First-principles data

At the rVV10 level, H5NBr2 (space group Imm2) (remark: without LO-TO splitting) shows a highest optical phonon frequency at Γ of 3145 cm-1.
At the r²SCAN+rVV10 level, Ru3V3NbTa2Ti3 (space group Cmm2) shows an E_f of -0.36 eV per atom.
According to DD-PBE0, LiTaF6 (space group Fm-3m) has a theoretical energy gap of 12.52 eV.
At the PET-OMAD-S (machine-learned potential) level, La3MgO (space group Pm-3m) (remark: without LO-TO splitting) shows a highest optical phonon frequency at Γ of 246 cm-1.
At the r²SCAN level, NiRhW2 (space group Pmm2) shows an intrinsic resistivity at 300 K of 15.0 uOhm cm.
Experiment gives AuTa3 (Pm-3n) a band gap of 0 eV (A15, a metal, no gap). At the rSCAN level, A15 AuTa3 shows a theoretical energy gap of 0.00 eV.
At the GGA-PBEsol level, SnHgMg2 (space group Fm-3m) shows an E_f of -0.24 eV per atom.
At the LC-ωPBE level, Mg2Sc2MoWO8 (space group C2/m) (+1.5% uniaxial strain along [010]) (remark: not the ground state) shows a cell volume per atom of 11.8 Å³/atom.
According to PET-OMAD-S (machine-learned potential), MgHgS2 (space group P-4m2) has a C44 of 24.05 GPa, an isotropic Poisson ratio (VRH) of 0.371, an isotropic aggregate V_P of 3.951 km s⁻¹, a speed of sound (shear waves, polycrystal) of 1.790 km s⁻¹ and a θ_D from elastic constants of 208.8 K.
According to GGA-PBEsol, PdBaO3 (space group P6322) (remark: doubtful) has an effective mass of electrons of 1.89 m_e.
At the optB88-vdW level, Al3Hg3S3I2Br (space group P31m) shows an effective mass of electrons of 0.25 m_e.
At the GGA-PBEsol level, BaPt4Mg (space group F-43m) shows a wavenumber of the lowest-lying optical phonon at the Brillouin zone centre (negative if imaginary) of 67.49 cm-1.
At the r²SCAN level, Ga2InN2Sb (space group Cm) (remark: doubtful) shows a density of electronic states g(E) within roughly 0.4 eV on either side of the Fermi level of 0.152 states/eV per atom.
According to v2-sregTM, Hf4CuGeC2 (space group P-6m2) (remark: doubtful: the average over energy may be far from the value at the Fermi level itself, and can even change the other way) has a density of electronic states g(E) within roughly 0.2 eV on either side of the Fermi level of 0.476 states/eV per atom.
At the HSE level, Rh2ZrSc (space group P4/mmm) (remark: without LO-TO splitting) shows a highest optical phonon frequency at Γ of 277 cm-1.
According to evGW0@r²SCAN, ordered Mg0.5Hg0.5O (space group R-3m) (pressure: 4 GPa) has a theoretical energy gap of 3.17 eV.
According to GGA-PBEsol, PbMg2GePAs3 (space group P1) has a wavenumber of the lowest-lying optical phonon at the Brillouin zone centre (negative if imaginary) of 53.32 cm-1.
At the r²SCAN+rVV10 level, Hf3WS8 (space group P-6m2) shows a density of electronic states g(E) within roughly 0.4 eV on either side of the Fermi level of 0.224 states/eV per atom.
At the r²SCAN+D3(BJ) level, ordered Hf0.5Ti0.5SeTe (space group P2/m) (remark: without LO-TO splitting) shows a highest optical phonon frequency at Γ of 252 cm-1.
According to HSEsol, Zr2S (space group P63/mmc) (-1.5% uniaxial deformation along [0001]) has a wavenumber of the lowest-lying optical phonon at the Brillouin zone centre (negative if imaginary) of 90.71 cm-1.
According to HSE, In3AlP3Sb (space group Pmm2) (+3% biaxial strain in the (100) plane) (remark: without LO-TO splitting) has a highest optical phonon frequency at Γ of 358 cm-1.
At the r²SCAN level, Zn2ScSbO6 (space group R3) shows an effective mass of electrons of 0.34 m_e.
According to r²SCAN, PtZr (space group Pmma) (keeping the TiPt lattice) has a wavenumber of the lowest-lying optical phonon at the Brillouin zone centre (negative if imaginary) of 77.70 cm-1.
At the RPA@r²SCAN level, Ca2MgO3 (space group P-3m1) shows an E_f of -3.10 eV per atom.